DFT results

reaction in which HO₂⁻ in water oxidizes the silicon–silicon bond of the Si model cluster SiF₃-SiH(SiH₃)₂, 3 further explicit waters, etchant at 1 mol/L, multistep oxidation / ωB97M-V/SMD//B3LYP-D4 (remark: this method missed its lab check) / electronic energy change on forming the reactant complex from the isolated reactants -37.1 kJ mol⁻¹ / ΔE_elec of the intermediate (adduct) vs. separated reactants -126.3 kJ mol⁻¹ / TS2 electronic energy relative to separated reactants (Si-O forms, Si-Si breaks, O-O breaks, H transfer) -77.9 kJ mol⁻¹ / electronic energy of the post-reaction complex with respect to the separated reactants -659.3 kJ mol⁻¹
Si–N bond cleavage in Si(NH₂)₃-NH₂ (silicon nitride cluster model) via acid hydrolysis with aqueous H₃O⁺, 6 further explicit waters, etchant at 1 mol/L, associative path / ωB97M-V/SMD//B3LYP-D4 (remark: this method missed its lab check) / electronic energy change on forming the reactant complex from the isolated reactants -88.2 kJ mol⁻¹ / electronic energy of the Si–O bond-forming first transition state with respect to the separated reactants -71.7 kJ mol⁻¹ / E_el(INT1, adduct) − E_el(separated reactants) -104.5 kJ mol⁻¹ / ΔE_elec of the H-transfer transition state TS2 vs. separated reactants -92.3 kJ mol⁻¹ / electronic energy of the second intermediate (adduct) relative to the isolated reactants -93.7 kJ mol⁻¹ / electronic energy change from the separate reactants to transition state 3 (2 hydrogen transfers) -90.4 kJ mol⁻¹
H₃O⁺-promoted hydrolysis of the Si–H bond of SiH₃-H in aqueous acid, 3 further explicit waters, etchant at 1 mol/L, direct path with no adduct / ωB97M-V/SMD//B3LYP-D4 (remark: this method missed its lab check; probably too high, as the hydronium must stay beside the bond) / electronic energy change on forming the reactant complex from the isolated reactants -12.8 kJ mol⁻¹ / ΔE_elec of the TS relative to the reactant asymptote, Si-O forms, Si-H breaks, 3 H transfers 76.0 kJ mol⁻¹ / electronic energy of the post-reaction complex with respect to the separated reactants -44.5 kJ mol⁻¹
breaking of Si-C in SiH-CH₂ at a Si₄(CH₂)₆ cage corner, with H on all other corners, by HF₂⁻ in water, as a cluster model of SiC, 3 further explicit waters, etchant at 1 mol/L, direct path with no adduct / ωB97M-V/SMD//B3LYP-D4 (remark: this method missed its lab check) / electronic energy change on forming the reactant complex from the isolated reactants -24.8 kJ mol⁻¹ / transition-state electronic energy relative to separated reactants, Si-F bond making, Si-C scission and H transfer 109.3 kJ mol⁻¹ / electronic energy of the post-reaction complex with respect to the separated reactants -97.2 kJ mol⁻¹
the aqueous cleavage of the Si-Ge bond of Si(OH)2-Ge on an edge of a ten-atom cage cut from silicon and capped with H, as on a (100) face, with Si elsewhere (a cluster model of SiGe) by water, 3 further explicit waters, in pure water, associative path / ωB97M-V/SMD//B3LYP-D4 (remark: this method missed its lab check) / electronic energy change on forming the reactant complex from the isolated reactants -48.7 kJ mol⁻¹ / electronic energy of the Si–O bond-forming first transition state with respect to the separated reactants -4.2 kJ mol⁻¹ / E_el(INT1, adduct) − E_el(separated reactants) -8.5 kJ mol⁻¹ / E_elec(TS2, Si–Ge breaking and H transfer) − E_elec(separated reactants) 9.6 kJ mol⁻¹ / electronic energy change from the isolated reactants to the second intermediate (bond cleaved, center bearing a new group) -10.5 kJ mol⁻¹ / electronic energy change from the separate reactants to transition state 3 (2 hydrogen transfers) 6.4 kJ mol⁻¹
Si–O bond cleavage in Si(OH)₃-OH by F⁻ in aqueous solution, 1 further explicit water, etchant at 1 mol/L, associative path / ωB97M-V/SMD//B3LYP-D4 (remark: this method missed its lab check; with so few waters the separated reactants lie too high, so the etchant seems too reactive) / electronic energy change on forming the reactant complex from the isolated reactants -62.4 kJ mol⁻¹ / electronic energy of the Si–F bond-forming first transition state with respect to the separated reactants -46.7 kJ mol⁻¹ / ΔE_elec of the intermediate (adduct) vs. separated reactants -65.5 kJ mol⁻¹ / E_elec(TS2, Si–O breaking and H transfer) − E_elec(separated reactants) -6.5 kJ mol⁻¹ / electronic energy of the post-reaction complex with respect to the separated reactants -51.4 kJ mol⁻¹
Si-N bond-breaking step in wet etching of SiCN (modeled by the SiF₃-N(CH₃)SiH₃ cluster) by liquid water, 3 further explicit waters, in pure water, associative path / ωB97M-V/SMD//B3LYP-D4 (remark: this method missed its lab check) / electronic energy change on forming the reactant complex from the isolated reactants -21.8 kJ mol⁻¹ / electronic energy of the Si–O bond-forming first transition state with respect to the separated reactants -14.8 kJ mol⁻¹ / E_el(INT1, adduct) − E_el(separated reactants) -37.2 kJ mol⁻¹ / ΔE_elec of the H-transfer transition state TS2 vs. separated reactants -10.3 kJ mol⁻¹ / electronic energy of the second intermediate (adduct) relative to the isolated reactants -82.4 kJ mol⁻¹ / electronic energy of the post-reaction complex with respect to the separated reactants -123.4 kJ mol⁻¹
hydrolytic ring opening of the silicon nitride model cluster SiF₂NH(SiH₂NH) at the Si–N bond of SiF₂-NH with H₃PO₄ assistance in aqueous solution, 3 further explicit waters, etchant at 1 mol/L, associative path / ωB97M-V/SMD//B3LYP-D4 (remark: this method missed its lab check) / electronic energy change on forming the reactant complex from the isolated reactants -34.0 kJ mol⁻¹ / electronic energy of the Si–O bond-forming first transition state with respect to the separated reactants -33.4 kJ mol⁻¹ / E_el(INT1, adduct) − E_el(separated reactants) -40.9 kJ mol⁻¹ / E_el(TS2, 3 H transfers) − E_el(separated reactants) -25.7 kJ mol⁻¹ / electronic energy of the second intermediate (adduct) relative to the isolated reactants -126.6 kJ mol⁻¹ / E_el(TS3, Si–O forming) − E_el(separated reactants) -95.7 kJ mol⁻¹
wet-etch reaction in which aqueous OH⁻ breaks the Si-Si bond of silicon modeled as a Si(SiH₃)(OH)₂-SiH₃ cluster, 4 further explicit waters, etchant at 1 mol/L, associative path / ωB97M-V/SMD//B3LYP-D4 (remark: this method missed its lab check) / electronic energy change on forming the reactant complex from the isolated reactants -86.5 kJ mol⁻¹ / electronic energy of the Si–O bond-forming first transition state with respect to the separated reactants -43.9 kJ mol⁻¹ / E_el(INT1, adduct) − E_el(separated reactants) -65.4 kJ mol⁻¹ / electronic energy of TS2 (Si–Si bond cleavage) relative to separated reactants -60.0 kJ mol⁻¹ / electronic energy change from the isolated reactants to the second intermediate (bond cleaved, center bearing a new group) -91.5 kJ mol⁻¹ / ΔE(TS3, H transfer) relative to isolated reactants -70.0 kJ mol⁻¹
silicon nitride wet-etch step in which water, aided by H₃PO₄, cleaves the Si-N bond of the model cluster Si(OH)₂F-NHSiH₃ in aqueous solution, 3 further explicit waters, etchant at 1 mol/L, associative path / ωB97M-V/SMD//B3LYP-D4 (remark: this method missed its lab check) / electronic energy change on forming the reactant complex from the isolated reactants -49.3 kJ mol⁻¹
the aqueous cleavage of the Si-N bond of Si(NHSiH3)(OH)2-NHSiH3 (a cluster model of silicon nitride) by H3PO4 with H3O⁺, 3 further explicit waters, etchant at 1 mol/L, its parts already together, associative path / ωB97M-V/SMD//B3LYP-D4 (remark: this method missed its lab check) / electronic energy change on forming the reactant complex from the isolated reactants -58.2 kJ mol⁻¹ / electronic energy of the Si–O bond-forming first transition state with respect to the separated reactants -62.3 kJ mol⁻¹ / E_el(INT1, adduct) − E_el(separated reactants) -97.8 kJ mol⁻¹ / electronic energy of the second intermediate (adduct) relative to the isolated reactants -89.3 kJ mol⁻¹ / relative electronic energy of TS2 (Si-N scission, separated reactants as zero) -71.3 kJ mol⁻¹ / electronic energy of the post-reaction complex with respect to the separated reactants -117.7 kJ mol⁻¹
H₃PO₄-assisted aqueous hydrolysis of the Si-O bond of SiF₃-OGe(OH)₃ (a cluster model of SiGe's oxide), 3 further explicit waters, etchant at 1 mol/L, associative path / ωB97M-V/SMD//B3LYP-D4 (remark: this method missed its lab check) / electronic energy change on forming the reactant complex from the isolated reactants -46.6 kJ mol⁻¹
aqueous cleavage of the Si-Sb bond of SiH2(OH)-SbH2 (a cluster model of antimony-doped silicon) by water (helped by H3PO4), 3 further explicit waters, etchant at 1 mol/L, direct path with no adduct / ωB97M-V/SMD//B3LYP-D4 (remark: this method missed its lab check) / electronic energy change on forming the reactant complex from the isolated reactants -36.6 kJ mol⁻¹ / electronic energy of the first transition state relative to the separated reactants (Si-O forms, Si-Sb breaks and H transfer) 18.3 kJ/mol / electronic energy of intermediate IM (target bond cleaved, entering group bonded to the central atom) measured from the separated-reactant limit -1.0 kJ mol⁻¹ / ΔE_elec of the H-transfer transition state TS2 vs. separated reactants 12.1 kJ mol⁻¹ / electronic energy of the post-reaction complex with respect to the separated reactants -100.5 kJ mol⁻¹
H₃PO₄-mediated Si–O bond scission in aqueous SiF₃-OAl(OH)₂(H₂O) (a molecular model of aluminum silicate), 3 further explicit waters, etchant at 1 mol/L, associative path / ωB97M-V/SMD//B3LYP-D4 (remark: this method missed its lab check; includes the metal's uptake of water; the metal may hold too few waters; forms with a further bridge, which can be much lower, were left out) / electronic energy change on forming the reactant complex from the isolated reactants -113.4 kJ mol⁻¹ / electronic energy of TS1 (Si–O bond formation and H transfer) relative to the separated reactants -88.6 kJ mol⁻¹ / E_el(INT1, adduct) − E_el(separated reactants) -126.2 kJ mol⁻¹ / E_el(TS2, 2 H transfers) − E_el(separated reactants) -75.1 kJ mol⁻¹ / electronic energy of the second intermediate (adduct) relative to the isolated reactants -103.3 kJ mol⁻¹ / E_el(TS3, Si–O forming) − E_el(separated reactants) -95.5 kJ mol⁻¹
the aqueous cleavage of the Si-N bond of Si(OH)F2-NHSiH3 (a cluster model of silicon nitride) by HF with HCl, 3 further explicit waters, etchant at 1 mol/L, its parts already together, associative path / ωB97M-V/SMD//B3LYP-D4 (remark: this method missed its lab check) / electronic energy change on forming the reactant complex from the isolated reactants -43.0 kJ mol⁻¹ / electronic energy of TS1 (Si–F bond formation and H transfer) relative to the separated reactants -24.9 kJ mol⁻¹ / ΔE_elec of the intermediate (adduct) vs. separated reactants -108.1 kJ mol⁻¹ / electronic energy of the post-reaction complex with respect to the separated reactants -136.4 kJ mol⁻¹
acid hydrolysis of the Si–O bond in the low-k organosilicate cluster model Si(CH₃)(OH)₂-OSiH₃ by aqueous H₃O⁺, 6 further explicit waters, etchant at 1 mol/L, associative path / ωB97M-V/SMD//B3LYP-D4 (remark: this method missed its lab check; probably too high, as the hydronium must stay beside the bond) / electronic energy change on forming the reactant complex from the isolated reactants -51.5 kJ mol⁻¹ / electronic energy of TS1 (Si–O bond formation and H transfer) relative to the separated reactants 13.0 kJ mol⁻¹ / ΔE_elec of the intermediate (adduct) vs. separated reactants 8.8 kJ mol⁻¹ / relative electronic energy of TS2 (Si-O scission, separated reactants as zero) 16.4 kJ mol⁻¹ / electronic energy of the post-reaction complex with respect to the separated reactants -28.1 kJ mol⁻¹
aqueous cleavage of the Si-O bond of Si(CF₃)(OH)₂-OSiH₃ (a cluster model of a low-k film or a silane's monolayer) by F⁻, 3 further explicit waters, etchant at 1 mol/L, associative path / ωB97M-V/SMD//B3LYP-D4 (remark: this method missed its lab check) / electronic energy change on forming the reactant complex from the isolated reactants -70.1 kJ mol⁻¹ / electronic energy of the Si–F bond-forming first transition state with respect to the separated reactants -63.2 kJ mol⁻¹ / ΔE_elec of the intermediate (adduct) vs. separated reactants -107.2 kJ mol⁻¹ / relative electronic energy of TS2 (Si-O scission, separated reactants as zero) -23.3 kJ mol⁻¹ / electronic energy of the post-reaction complex with respect to the separated reactants -91.6 kJ mol⁻¹
wet-etch step in which aqueous F⁻ breaks the Si-C bond of the SiC or SiCO model cluster SiF₃-CH₂CH₂SiH₃, 3 further explicit waters, etchant at 1 mol/L, associative path / ωB97M-V/SMD//B3LYP-D4 (remark: this method missed its lab check) / electronic energy change on forming the reactant complex from the isolated reactants -24.9 kJ mol⁻¹ / electronic energy of the first transition state relative to the separated reactants (Si-F forms and Si-O forms) 21.2 kJ/mol / ΔE_elec of the intermediate (adduct) vs. separated reactants -62.2 kJ mol⁻¹ / E_elec(TS2, Si–C breaking and H transfer) − E_elec(separated reactants) 50.1 kJ mol⁻¹ / electronic energy of the post-reaction complex with respect to the separated reactants -184.3 kJ mol⁻¹
SiF₃-NHSiH₃ + HF reaction in water (Si–N bond breaking, silicon nitride cluster model), 1 further explicit water, etchant at 1 mol/L, associative path / ωB97M-V/SMD//B3LYP-D4 (remark: this method missed its lab check) / electronic energy change on forming the reactant complex from the isolated reactants -14.8 kJ mol⁻¹ / electronic energy of TS1 (Si–F bond formation and H transfer) relative to the separated reactants -16.1 kJ mol⁻¹ / E_el(INT1, adduct) − E_el(separated reactants) -27.2 kJ mol⁻¹ / ΔE_elec of the H-transfer transition state TS2 vs. separated reactants -12.8 kJ mol⁻¹ / electronic energy of the second intermediate (adduct) relative to the isolated reactants -81.2 kJ mol⁻¹ / E_el(TS3, Si–O forming) − E_el(separated reactants) -73.9 kJ mol⁻¹
the aqueous cleavage of the Ge-Si bond of Ge(SiH3)(OH)2-SiH3 (a cluster model of SiGe) by HF, 6 further explicit waters, etchant at 1 mol/L, associative path / ωB97M-V/SMD//B3LYP-D4 (remark: this method missed its lab check) / electronic energy change on forming the reactant complex from the isolated reactants -53.6 kJ mol⁻¹ / electronic energy of the Ge–F bond-forming first transition state with respect to the separated reactants -20.1 kJ mol⁻¹ / E_el(INT1, adduct) − E_el(separated reactants) -27.5 kJ mol⁻¹ / relative electronic energy of TS2 (Ge-Si scission, separated reactants as zero) 73.3 kJ mol⁻¹ / electronic energy change from the isolated reactants to the second intermediate (bond cleaved, center bearing a new group) 74.5 kJ mol⁻¹ / electronic energy change from the separate reactants to transition state 3 (2 hydrogen transfers) 93.6 kJ mol⁻¹
the aqueous cleavage of the Sc-N bond of ScF2(H2O)-NHSc(OH)2(H2O) (a cluster model of ScN) by acid hydrolysis with H3O⁺, 3 further explicit waters, etchant at 1 mol/L, hydrolysis / ωB97M-V/SMD//B3LYP-D4 (remark: this method missed its lab check; includes the metal's uptake of water; the metal may hold too few waters; forms with a further bridge, which can be much lower, were left out) / electronic energy change on forming the reactant complex from the isolated reactants -207.7 kJ mol⁻¹ / electronic energy of the transition state relative to the separated reactants (Sc-N breaks and H transfer) -147.9 kJ/mol / electronic energy of the post-reaction complex with respect to the separated reactants -250.4 kJ mol⁻¹
reaction of H₃PO₄ with Si(OH)₂F–OSi(OH)₃ (model compound for SiO₂) that cleaves the Si–O linkage in aqueous solution, 1 further explicit water, etchant at 1 mol/L, associative path / ωB97M-V/SMD//B3LYP-D4 (remark: this method missed its lab check) / electronic energy change on forming the reactant complex from the isolated reactants -77.1 kJ mol⁻¹ / electronic energy of the Si–O bond-forming first transition state with respect to the separated reactants -49.3 kJ mol⁻¹ / E_el(INT1, adduct) − E_el(separated reactants) -54.8 kJ mol⁻¹ / ΔE_elec of the H-transfer transition state TS2 vs. separated reactants -17.5 kJ mol⁻¹ / electronic energy of the second intermediate (adduct) relative to the isolated reactants -29.3 kJ mol⁻¹ / TS3 electronic energy (Si-O bond breaks, vs. free reactants) -22.5 kJ mol⁻¹
aqueous cleavage of the Si-Si bond of Si(OH)₃-Si(OH)₃ (a cluster model of silicon) by water, 3 further explicit waters, in pure water, associative path / ωB97M-V/SMD//B3LYP-D4 (remark: this method missed its lab check) / electronic energy change on forming the reactant complex from the isolated reactants -55.6 kJ mol⁻¹ / TS1 electronic energy relative to infinitely separated reactants (Si-O bond forming, 2 H transfers) 24.6 kJ mol⁻¹ / E_el(INT1, adduct) − E_el(separated reactants) 13.9 kJ mol⁻¹ / electronic energy of TS2 (Si–Si bond cleavage) relative to separated reactants 43.6 kJ mol⁻¹ / electronic energy change from the isolated reactants to the second intermediate (bond cleaved, center bearing a new group) 1.9 kJ mol⁻¹ / electronic energy change from the separate reactants to transition state 3 (3 hydrogen transfers) 44.1 kJ mol⁻¹
Si–N bond cleavage in Si(OH)₃-NHSiH₃ (silicon nitride cluster model) via acid hydrolysis with aqueous H₃O⁺, no further explicit waters, etchant at 1 mol/L, associative path / ωB97M-V/SMD//B3LYP-D4 (remark: this method missed its lab check; with so few waters the separated reactants lie too high, so the etchant seems too reactive) / electronic energy change on forming the reactant complex from the isolated reactants -69.2 kJ mol⁻¹ / ΔE_elec of the intermediate (adduct) vs. separated reactants -79.2 kJ mol⁻¹ / relative electronic energy of TS2 (Si-N scission, separated reactants as zero) -15.8 kJ mol⁻¹ / electronic energy of the post-reaction complex with respect to the separated reactants -132.6 kJ mol⁻¹